compound; system; theory; remark; ionization potential [eV]
ZrSSe; sheet; DFT-LDA; doubtful; 6.5
SnSb2Se2Te2; nanosheet, uniaxial ε = +1.6% along the shortest lattice translation; DFT-LDA; doubtful; 4.8